Simulation summary

ThCuTlSe3 (space group No. 63)
functional: r2SCAN+rVV10
band-gap shift per unit pressure: -108 meV/GPa
calculated band gap volume deformation potential: 3.84 eV
calculated direct band gap deformation potential ∂E_g,dir/∂ln V: 1.78 eV
B: 35.5 GPa

CoZnGeO4 (space group No. 91)
functional: r2SCAN+U
band-gap shift per unit pressure: 26.7 meV/GPa
calculated band gap volume deformation potential: -4.99 eV
calculated direct band gap deformation potential ∂E_g,dir/∂ln V: -4.95 eV
d ln μ/d ln V of the magnetic moment μ: 0.06
B: 187 GPa

Ir5Ta4Sb5 (space group No. 82)
functional: r²SCAN
band-gap shift per unit pressure: 1.7 meV/GPa
calculated band gap volume deformation potential: -0.30 eV
calculated direct band gap deformation potential ∂E_g,dir/∂ln V: -0.01 eV
B: 174 GPa

SnNa2Se3 (space group No. 14)
functional: r2SCAN+rVV10
band-gap shift per unit pressure: 19.2 meV/GPa
calculated band gap volume deformation potential: -0.34 eV
calculated direct band gap deformation potential ∂E_g,dir/∂ln V: -0.34 eV
B: 17.8 GPa

PtMgTeO6 (space group No. 102)
functional: r²SCAN
band-gap shift per unit pressure: 31.5 meV/GPa
calculated band gap volume deformation potential: -6.22 eV
calculated direct band gap deformation potential ∂E_g,dir/∂ln V: -6.22 eV
B: 197 GPa

InAuHf (space group No. 216)
functional: r²SCAN
band-gap shift per unit pressure: 5.0 meV/GPa
calculated band gap volume deformation potential: -0.63 eV
calculated direct band gap deformation potential ∂E_g,dir/∂ln V: -0.57 eV
B: 125 GPa

Be2NaKF6 (space group No. 15)
functional: r²SCAN
band-gap shift per unit pressure: 127 meV/GPa
calculated band gap volume deformation potential: -5.68 eV
calculated direct band gap deformation potential ∂E_g,dir/∂ln V: -5.52 eV
B: 44.6 GPa

alpha-zirconium molybdate
functional: r2SCAN+rVV10
band-gap shift per unit pressure: -7.5 meV/GPa
calculated band gap volume deformation potential: 0.21 eV
calculated direct band gap deformation potential ∂E_g,dir/∂ln V: -0.16 eV
B: 27.4 GPa
expt.: bulk modulus 17 GPa (α)